According to LAK, ThNi2Ge2 (thorium nickel germanide) [I4/mmm] ((001) in-plane biaxial strain of +0.75%) has an average DOS within approximately ±0.2 eV of the Fermi level of 0.517 states/eV per atom. At the SCAN level, Nb2TaCN2 [C2] (remark: doubtful: the k-mesh, or the interpolation on it, may be too coarse) shows an average DOS within approximately ±0.2 eV of the Fermi level of 0.415 states/eV per atom.